Crystal	Space group	System	experimental value	Method	Result
uranium titanium vanadium oxide UTiV2O10	Fddd	-	-	r²SCAN	D_calc 5.28 g/cc; cohesive energy Ec 6.32 eV per atom
LiCu2Si	Fm-3m	-	-	r2SCAN, for the best-conducting or the mean polarisation	lowest plasmon excitation energy (polarization-averaged or polarized along the best-conducting direction) 2.10 eV
potassium niobium oxide KNb2O5	I-4m2	-	-	PBEsol	formation energy per atom -2.59 eV per atom
sulvanite-type copper tantalum sulfide	-	-	-	r²SCAN	hole DOS mass 2.292 m₀; VB1–VB2 splitting at the VBM 0.00 eV
intermetallic Ba3Au	Immm	-	-	r²SCAN	formation energy per atom -0.43 eV per atom
InGaS3	Cmc21	-	-	an independent-particle absorption spectrum (r2SCAN+rVV10, shifted to HSE06's gap)	optical birefringence at 589 nm 0.103; RI at 589 nm 2.61; calculated optical absorption edge minus bandgap 0.21 eV
thallium copper manganese sulfide TlCuMnS2	I-4m2	-	-	r2SCAN, averaged at 300 K	average effective mass of holes 1.63 m₀
nickel hafnium sulfide NiHfS2	P21/m	-	-	r²SCAN	formation energy per atom -1.29 eV per atom
SeO2 (selenium dioxide)	Pmc21	-	SeO2 (P42/mbc): refractive index 1.76 (at 589 nm), size of the birefringence 0.03 (at 589 nm)	r2SCAN, of the electrons alone, at long wavelengths	optical refractive index 1.812; birefringence 0.324
Bi2S2IBr	Pmc21	-	-	r²SCAN	electron density-of-states effective mass 1.28 m₀; electron effective mass along the lightest direction (r2SCAN) 0.27 m₀; electron effective mass in the heaviest direction 1.33 m₀; splitting between the lowest and next conduction bands at the conduction band minimum 0.18 eV; hole DOS mass 3.43 m₀; minimum eigenvalue of the hole effective-mass tensor 1.13 m₀
γ′-GaSe	R-3m	gap: HSE06, wavelength: 589, thickness: 500	-	r2SCAN with independent particles and HSE06's gap, where absorption reaches 1 per μm	photon energy at α = 1 × 10⁴ cm⁻¹ 1.60 eV
intermetallic Na2AuBi	P63/mmc	-	-	r2SCAN with spin-orbit coupling	Eg (r2SCAN+SOC) 0.44 eV; topological bandgap Eg from r2SCAN 0.44 eV